- TiTaAlN [P-6m2, #187]: PBEsol (remark: without LO-TO splitting) ω_max(Γ) 593 cm^-1
- Pd8InSn2 [Immm, #71]: PBEsol K0 158 GPa
- Ru6NiCu2Al5 [P4mm, #99], Fe_Ru (site 3 of 6), 8.33% Fe-doped: r²SCAN spin polarization near the Fermi level -22.30 %, maximum atom-resolved spin moment 2.413 Bohr magnetons
- W3MoS3Se5 [P3m1, #156], neutral V_S (site 2 of 3), 36-atom cell, chemical potentials of the pure elements: r2SCAN+D3(BJ) formation energy 3.83 eV